Simulation summary

HSE06 hybrid DFT run on ordered AlSb0.75As0.25 in P-43m, Pd atom occupying an Al lattice site, atomically ordered alloy finished: nearest-neighbour Pd–As distance, charge state +1 = 2.46 Å, off-centre displacement of the Pd atom at charge +1 = 0.26 Å